Calculated properties

According to rev-vdW-DF2, CCO on CO-precovered Ir(111) (3.9 CO/nm²) (1.03 nm² cell) has a shortest bond from adsorbate C to surface Ir of 2.06 Å, a C-C bond length within the adsorbate of 1.34 Å and a C-O bond length within the adsorbate of 1.16 Å.